Calculated properties

We ran PBE+D3(BJ) on MgCdCl4 (C2/m) and found that its volume is 23.5 Å³ per atom.
We ran PBE on MgZn3Sn2Si2N8 (C2) and found that its volume is 12.2 Å³ per atom.
When Cd3Te2Se (Cm) is calculated with PBE, the volume is 34.0 Å³ per atom.
When Ga3AsP2O12 (C2) is calculated with MACE-MPA-0 (machine-learned potential), the volume is 14.2 Å³ per atom.